formula & symmetry & system & method & distance from O to Hf (the 4th nearest Hf) [Å] & stretching force constant between O and Hf (the 4th nearest Hf) [eV/Å²] & distance from O to O (the nearest O) [Å] & stretching force constant between O and O (the nearest O) [eV/Å²] & distance from O to O (the 2nd nearest O) [Å] & stretching force constant between O and O (the 2nd nearest O) [eV/Å²] \\
\hline
monoclinic HfO2 & P21/c & fourfold O site & DFT-PBEsol & 2.22 & 1.7 & 2.52 & 4.6 & 2.55 & 4.1 \\